We ran r²SCAN on Ni3Sn4 (space group C2/m) (Ni3Sn4-type structure, axes b < c < a, β = 105°, in shear on (001) along [010], other stresses relaxed) and found that its Cauchy shear stress at 1.4% shear strain is 0.94 GPa, its Cauchy shear stress at 3.5% shear strain is 2.33 GPa, its Cauchy shear stress at 7% shear strain is 4.52 GPa, its Cauchy shear stress at 10.5% shear strain is 6.51 GPa, its Cauchy shear stress at 14% shear strain is 8.20 GPa and its Cauchy shear stress at 16.3% shear strain is 8.96 GPa.
When Ni3Si (space group Pm-3m) (L1₂, sheared along [11-2] on (111), normal and other shear stresses relaxed) is calculated with r²SCAN (remark: past the first instability in r2SCAN), the Cauchy shear stress at 7% shear strain is 5.91 GPa, the Cauchy shear stress at 10.5% shear strain is 7.64 GPa, the Cauchy shear stress at 14% shear strain is 8.66 GPa, the Cauchy shear stress at 14.9% shear strain is 8.82 GPa, the Cauchy shear stress at 15.8% shear strain is 8.85 GPa and the Cauchy shear stress at 17.5% shear strain is 8.70 GPa.